Computed values

[DFT-PBE] orthorhombic ordered Ge0.25Si0.75 in No. 42, -1% (100) biaxial strain: longest distance from Ge to its first shell of neighbours = 2.441 Å, strain normal to the (100) plane = 0.478 %
[DFT-PBEsol] SnGeSiN4 in Pm, +1% uniaxial strain along [100]: longest distance from Ge to its first shell of neighbours = 1.887 Å, mean transverse strain = -0.255 %
[rev-vdW-DF2] orthorhombic ordered GeS0.5Se0.5 in No. 31, +3% (010) biaxial strain: longest distance from Ge to its first shell of neighbours = 2.612 Å, strain normal to the (010) plane = -1.403 %
[DFT-PBE] monoclinic GeSi2N4 in No. 6, -0.75% (100) biaxial strain: longest distance from Ge to its first shell of neighbours = 1.862 Å, strain normal to the (100) plane = 0.557 %
[DFT-PBEsol] orthorhombic Ca2Mg2HfScGe4 in No. 38: longest distance from Ge to its first shell of neighbours = 3.030 Å
[PBE+D3(BJ)] monoclinic ordered Sn0.5Ge0.5S0.5Se1.5 in No. 6, +0.8% (001) biaxial strain: longest distance from Ge to its first shell of neighbours = 2.627 Å, strain normal to the (001) plane = -1.120 %
[DFT (LDA)] monoclinic ordered GeS0.5Te0.5 in No. 8, -1.5% (100) biaxial strain: longest distance from Ge to its first shell of neighbours = 3.070 Å, strain normal to the (100) plane = 1.619 %
[DFT (r2SCAN)] SnGe3S4 in C2/m, -1% biaxial strain in the (001) plane: longest distance from Ge to its first shell of neighbours = 3.070 Å, strain normal to the (001) plane = 0.603 %
[DFT-PBEsol] monoclinic PtNi7Ge7Si in No. 8, -0.8% (001) biaxial strain: longest distance from Ge to its first shell of neighbours = 2.815 Å, strain normal to the (001) plane = 0.852 %
[DFT-PBEsol] monoclinic GeSiN2O in No. 8, -0.75% (100) biaxial strain: longest distance from Ge to its first shell of neighbours = 1.841 Å, strain normal to the (100) plane = 0.163 %
[DFT-PBEsol] orthorhombic SnSi2Ge3 in No. 21, -1% (001) biaxial strain: longest distance from Ge to its first shell of neighbours = 2.586 Å, strain normal to the (001) plane = 0.820 %
[DFT-PBEsol] monoclinic ordered NiGe0.25Si0.75 in No. 4, 6 GPa: longest distance from Ge to its first shell of neighbours = 2.688 Å, change in volume = -3.124 %
[DFT-PBEsol] monoclinic GeSi2O6 in No. 5, uniaxial strain ε = +1% along [001]: longest distance from Ge to its first shell of neighbours = 1.746 Å, mean transverse strain = -0.199 %
[DFT-PBE] Y2Ru2GeSi in Pmn21, +1% uniaxial strain along [100]: longest distance from Ge to its first shell of neighbours = 2.588 Å, mean transverse strain = -0.395 %
[DFT-PBEsol] monoclinic Pt3NiGeSi3 in No. 6, uniaxial strain ε = +2% along [100]: longest distance from Ge to its first shell of neighbours = 2.796 Å, mean transverse strain = -0.712 %
[DFT-PBE] monoclinic CoNi3Ge2Si2 in No. 6, -0.75% (001) biaxial strain: longest distance from Ge to its first shell of neighbours = 2.697 Å, strain normal to the (001) plane = 0.733 %
[DFT-PBEsol] orthorhombic FeGeSi in No. 69: longest distance from Ge to its first shell of neighbours = 3.047 Å
[DFT (r2SCAN)] orthorhombic Pt3GeSi in No. 63, -1% (001) biaxial strain: longest distance from Ge to its first shell of neighbours = 2.586 Å, strain normal to the (001) plane = 1.194 %
[DFT-PBEsol] monoclinic Ti3GeO8 in No. 6, uniaxial strain ε = +2% along [010]: longest distance from Ge to its first shell of neighbours = 1.943 Å, mean transverse strain = 0.355 %
[DFT-PBE] monoclinic SnGe3HfSiN8 in No. 6, uniaxial strain ε = +0.75% along [100]: longest distance from Ge to its first shell of neighbours = 1.934 Å, mean transverse strain = -0.232 %
[DFT-PBEsol] Pt2GeSi in Pmn21, -1.5% uniaxial strain along [010]: longest distance from Ge to its first shell of neighbours = 2.937 Å, mean transverse strain = 0.546 %
[DFT-PBEsol] monoclinic Pd3Zn3SnGe in No. 6, +3.6% (001) biaxial strain: longest distance from Ge to its first shell of neighbours = 2.933 Å, strain normal to the (001) plane = -4.354 %
[DFT-PBEsol] orthorhombic TiTaGe2 in No. 25, +1% (100) biaxial strain: longest distance from Ge to its first shell of neighbours = 3.040 Å, strain normal to the (100) plane = -1.091 %
[DFT-PBEsol] Ni2GeSi in Pmc21, -1.5% uniaxial strain along [100]: longest distance from Ge to its first shell of neighbours = 2.410 Å, mean transverse strain = 0.646 %